First-principles data

Ba2CuO2F (R-3m, No. 166) was studied in r²SCAN+rVV10, where its formation enthalpy equals -2.60 eV per atom.